Calculated properties

| Crystal | Symmetry | Functional | Net magnetic moment [μB per atom] |
|---|---|---|---|
| HgS | P3121 | HSE06 | 0.0 |